single V atom on a freestanding h-BN monolayer with a tetravacancy made by removing one boron atom and its three nearest neighbours by r²SCAN+rVV10 (remark: this method missed its lab check) => adsorption energy at the most stable site, relative to the isolated atom (positive = bound) 2.69 eV, energy of the V atom at its global minimum site, bulk V as reference 2.22 eV, most favourable site energy, adatom on the perfect sheet taken as zero -2.02 eV
one Ir atom on free-standing monolayer 1H-WS2 with two S vacancies, one in each face and as close as they can be by rev-vdW-DF2 on r²SCAN+rVV10 geometries (remark: the same calculation in r2SCAN+rVV10 missed its lab check) => adsorption energy at the most stable site, relative to the isolated atom (positive = bound) 5.51 eV, relative energy of the permeation transition state (reference: isolated atom) -3.16 eV, most favourable site energy, adatom on the perfect sheet taken as zero -2.42 eV, E$_{TS}$ for penetration vs. adatom on the pristine sheet -0.08 eV